Calculated properties

crystal, space group, case, theory, remark, result
BaSrPt, F-43m, -, PBEsol, -, bulk modulus 32 GPa
Mg4Pt5Al, P4/mmm, -, PBEsol, -, volume 15.2 Å³ per atom
PtY2As2, -, "slab cut parallel to the (11-20) plane, about 8 Å thick (on the ordered crystal's own axes), with Ni for the outermost Pt", PBEsol, doubtful: the gap is so narrow that the bands may be crossed or inverted, calculated band gap 0.08 eV
triclinic Ge6Si9Sb, P1, middle pair, PET-OMat-S (machine-learned potential), "doubtful: the cell, or its vacuum, may be too small for this result", interaction energy of the pair (negative for attraction) 0.304 eV